GaInAsSb in Cm, no. 8, +3% biaxial strain in the (010) plane by DFT-PBE → average volume per atom 31.1 Å³ per atom